DFT results

Calculations on Mg3CdRh4Ge2 in Cm with PBEsol yield an electronic density of states near the Fermi level (within about 0.4 eV) of 0.428 states/eV per atom, a Hill-averaged shear modulus GH of 44.90 GPa, a polycrystalline Young's modulus (Hill) of 119.0 GPa, a frequency of the highest optical mode at Γ in the computed cell of 324.0 cm^-1, a Poisson's ratio (Voigt–Reuss–Hill average) of 0.325 and a vL (polycrystal) of 4.860 km/s.

With r²SCAN, we obtain for HgCd3Se2Te2 in Cmm2 a reciprocal of the direction-averaged inverse hole effective mass of 0.147 mₑ.